Task: estimate the r²SCAN's bands fitted to HSE06's (without spin-orbit coupling) result for Ag2Ga2TeSe3 in C2 (temperature: 600, bands: hse06, carriers: holes, doping: 19).
Answer: band gap of the bands used, in HSE06 1.33 eV

Task: estimate the Boltzmann equation in r²SCAN result for Ba3(CO3)Cl4 in Pnma.
Answer: share of the lattice thermal conductivity that is tunnelling between modes at 300 K by the Boltzmann equation in r2SCAN 38.01 %, ratio of the best direction's lattice thermal conductivity to the worst's at 300 K by the Boltzmann equation in r2SCAN 1.63, lattice thermal conductivity in its worst direction at 300 K by the Boltzmann equation in r2SCAN 0.49 W/(m K), mean width of the phonons, as a share of their frequency, at 300 K by the Boltzmann equation in r2SCAN 4.96 % and mean lattice thermal conductivity at 300 K by the Boltzmann equation in r2SCAN 0.66 W/(m K)

Task: estimate the DFT-r2SCAN result for Ta3C2O in C2/m, no. 12.
Answer: root-mean-square Fermi velocity 5.69 10⁵ m/s, plasma frequency along a 2.94 eV, plasma frequency along b 5.85 eV and plasma frequency along c 4.38 eV

Task: estimate the HSE06 with independent particles, at 193 nm result for KSc2F7 in Cmmm, no. 65.
Answer: birefringence at 193 nm, if that lies below the direct gap, on HSE06's bands 0.036 and refractive index at 193 nm, if that lies below the direct gap, on HSE06's bands 1.57

Q: What does r²SCAN+rVV10 give for Hf2PbC in P63/mmc?
A: The shear modulus is 87 GPa and the Young's modulus is 215 GPa.

Task: estimate the DFT-r2SCAN result for Nd2SBr2 in R-3m, no. 166.
Answer: distance of the first peak above the first inflection 0.6 eV

Q: What does DFT-r2SCAN give for VWMnCo9 in R3m, no. 160?
A: The largest atomic moment is 3.47 μB, the magnetisation is 1.11 T and the size of the spin polarisation at Fermi level is 53 %.

Q: What does Boltzmann equation in PET-MAD, on a structure that the potential relaxed and DFT didn't, with Na's mass set to 6.9 give for NaLi3Sn3O8 in R-3m, no. 166 (temperature: 300, mass of: Na, mass: 6.9)?
A: The mean lattice thermal conductivity at 300 K by the Boltzmann equation in a learned potential, with one element's mass changed is 2.76 W/(m K), the lattice thermal conductivity in its best direction at 300 K by the Boltzmann equation in a learned potential, with one element's mass changed is 2.98 W/(m K), the lattice thermal conductivity in its worst direction at 300 K by the Boltzmann equation in a learned potential, with one element's mass changed is 2.31 W/(m K), the ratio of the best direction's lattice thermal conductivity to the worst's at 300 K by the Boltzmann equation in a learned potential, with one element's mass changed is 1.29, the mean lattice thermal conductivity with one isotope of each element at 300 K by the Boltzmann equation in a learned potential, with one element's mass changed is 2.78 W/(m K) and the mean width of the phonons, as a share of their frequency, at 300 K by the Boltzmann equation in a learned potential, with one element's mass changed is 7.13 %.